* a single Ag adatom on Al(111) under 3% of biaxial tension: r2SCAN+rVV10 (remark: this method missed its lab check on metal adatoms) adsorption energy referenced to the isolated gas-phase atom (negative if bound) -2.492 eV
* single W adatom on Cu(100) with Pd in a quarter of its top layer: r2SCAN+rVV10 (remark: this method missed its lab check on metal adatoms; functionals disagree on its spin; the added element's arrangement is assumed) adsorption energy referenced to the isolated gas-phase atom (negative if bound) -3.645 eV
* W/Ta(110) (single adatom, 3% biaxial compression): DFT (PBEsol) (remark: the same calculation in r2SCAN+rVV10 missed its lab check on metal adatoms) adsorption energy referenced to the isolated gas-phase atom (negative if bound) -7.171 eV